Calculated properties

In the lab, KH3Se2O6 (Pbcn) shows an optical gap of 4.9 eV (single crystal, 298 K, approximate value, optical absorption edge). With HISS, we obtain for KH3Se2O6 in Pbcn, orthorhombic (on the r2SCAN+rVV10 structure) a theoretical band gap of 6.85 eV.